Computed values

Q: What does r2SCAN meta-GGA give for an O atom (bonded to 1 In, 1 Ga and 2 Zn; 3.08 Å from the defect) at interstitial H (charge +1; as a hydroxyl; nearest metals Ga at 2.5 Å, Zn at 2.7 Å, In at 2.9 Å, Ga at 3.0 Å and In at 3.0 Å) in low-density amorphous structure of InGaZnO4 at 5.24 grams per cubic centimetre (remark: such values missed their lab check; a learned potential made the glass; the sign means little, as η is near 1)?
A: The quadrupole coupling C_Q of ¹⁷O is -1.83 MHz and the field-gradient asymmetry η is 0.93.